Computed values

HSE06 hybrid DFT predicts that a neutral boron monovacancy in tetragonal CaRuB (space group P4/nmm) (24-atom supercell, elemental reference states) (remark: doubtful: it includes the strain energy of another functional's geometry) has a defect formation enthalpy ΔHf of 3.10 eV. MS-PBEl gives a neutral Lu vacancy in LuIr3B2 (space group P6/mmm) (36-atom cell, from the pure elements) (remark: doubtful: it includes the strain energy of another functional's geometry) a defect formation enthalpy ΔHf of 4.27 eV. DFT (PBEsol) gives a neutral Ti-on-Ta antisite (site 1 of 3) in Ta3TiV2C6 (space group P3m1) (48-atom cell, from the pure elements) a defect formation enthalpy ΔHf of -0.78 eV. HSE06 hybrid DFT predicts that a neutral ruthenium-on-nickel antisite in tetragonal RuPt2NiAl4 (space group I4/mmm) (32-atom supercell, elemental reference states) (remark: doubtful: it includes the strain energy of another functional's geometry) has a defect formation enthalpy ΔHf of -0.96 eV. DFT-LDA predicts that a neutral zinc monovacancy (next to 6 Ga and 4 Zn) in monoclinic LaZn5Ga7 (space group C2) (26-atom supercell, elemental reference states) (remark: doubtful: it includes the strain energy of another functional's geometry) has a defect formation enthalpy ΔHf of 0.09 eV. DFT-LDA gives a neutral phosphorus-on-antimony antisite (next to 4 Ga) in monoclinic Ga3AlP2Sb2 (space group Pm) (32-atom supercell, elemental reference states) (remark: doubtful: it includes the strain energy of another functional's geometry) a defect formation enthalpy ΔHf of -0.36 eV. DFT-LDA gives a neutral aluminum-on-rhodium antisite in rhombohedral Hf2RhAl3 (space group R-3m) (24-atom supercell, elemental reference states) (remark: doubtful: it includes the strain energy of another functional's geometry) a defect formation enthalpy ΔHf of 1.23 eV. DFT (PBEsol) predicts that a neutral gallium monovacancy (site 3 of 3) in tetragonal Y2Pt3ZnGa4 (space group P-4m2) (30-atom supercell, elemental reference states) has a defect formation enthalpy ΔHf of 1.64 eV. HSE06 hybrid DFT gives a neutral Co vacancy in RhCoP (space group P4/nmm) (24-atom cell, from the pure elements) (remark: doubtful: it includes the strain energy of another functional's geometry) a defect formation enthalpy ΔHf of 0.39 eV. PET-OMat-S (machine-learned potential) gives neutral interstitial copper in tetragonal Cu4MnSe4 (space group I-42m) (36-atom supercell, elemental reference states) a defect formation enthalpy ΔHf of 0.38 eV. DFT (PBEsol) predicts that a neutral nickel monovacancy (next to 4 Al and 8 Ni) in tetragonal ZrNi6Al (space group P4/mmm) (32-atom supercell, elemental reference states) has a defect formation enthalpy ΔHf of 1.84 eV. MACE-MPA-0 (machine-learned potential) gives a neutral ruthenium monovacancy (site 2 of 2) in tetragonal Ru2CoNiAl4 (space group P4/mmm) (32-atom supercell, elemental reference states) a defect formation enthalpy ΔHf of 1.13 eV. MS1 gives a neutral In vacancy (next to 1 P and 3 Sb) in In2Al4PSb5 (space group P1) (24-atom cell, from the pure elements) (remark: doubtful: it includes the strain energy of another functional's geometry) a defect formation enthalpy ΔHf of 2.68 eV. rVV10 predicts that a neutral zirconium monovacancy (site 2 of 3) in trigonal HfZr3STe7 (space group P3m1) (48-atom supercell, elemental reference states) has a defect formation enthalpy ΔHf of 4.35 eV. r2SCAN meta-GGA gives a neutral indium-on-gallium antisite (site 1 of 3) in monoclinic ScIn2Ga3N6 (space group Cm) (36-atom supercell, elemental reference states) a defect formation enthalpy ΔHf of 1.11 eV. r2SCAN meta-GGA predicts that a neutral gallium monovacancy (14-fold site) in orthorhombic Co5Ga3 (space group Cmmm) (in the cobalt-rich limit, using a cell of 32 atoms) has a defect formation enthalpy ΔHf of 2.23 eV. HSE06+D3(BJ) gives a neutral bromine monovacancy in monoclinic HfBr2I2 (space group P2/c) (30-atom supercell, elemental reference states) (remark: doubtful: it includes the strain energy of another functional's geometry) a defect formation enthalpy ΔHf of 3.36 eV. r²SCAN+D3(BJ)-ATM gives a neutral silicon-on-platinum antisite (next to 4 Si) in triclinic Sc3Pt7Si4 (space group P-1) (28-atom supercell, elemental reference states) (remark: doubtful: it includes the strain energy of another functional's geometry) a defect formation enthalpy ΔHf of 2.34 eV. PBEsol+D3(BJ) gives a neutral bismuth monovacancy (next to 2 Se and 4 Te) in a sheet of Bi4Sb2SeTe8 (30-atom supercell, elemental reference states) (remark: doubtful: it includes the strain energy of another functional's geometry) a defect formation enthalpy ΔHf of 2.22 eV. r²SCAN+SOC predicts that a neutral gold-on-scandium antisite in tetragonal ScRhAu2 (space group P4/mmm) (32-atom supercell, elemental reference states) (remark: doubtful: it includes the strain energy of another functional's geometry) has a defect formation enthalpy ΔHf of 3.28 eV. WC predicts that a neutral barium monovacancy (site 2 of 2) in triclinic Ba2Se3S (space group P1) (36-atom supercell, elemental reference states) (remark: doubtful: it includes the strain energy of another functional's geometry) has a defect formation enthalpy ΔHf of 6.25 eV. DFT (PBEsol) predicts that a neutral Br vacancy (2-fold site) in K2RuBr6 (space group C2/m) (36-atom cell, from the pure elements) has a defect formation enthalpy ΔHf of 1.23 eV. r²SCAN+SOC gives a neutral silver monovacancy in cubic Ag4BiSb (space group F-43m) (24-atom supercell, elemental reference states) (remark: doubtful) a defect formation enthalpy ΔHf of 0.36 eV. PET-OMat-S (machine-learned potential) gives a neutral selenium monovacancy (next to 3 Cr) in monoclinic NbCr2Se6 (space group C2/m) (27-atom supercell, elemental reference states) (remark: doubtful: it includes the strain energy of another functional's geometry) a defect formation enthalpy ΔHf of 1.29 eV.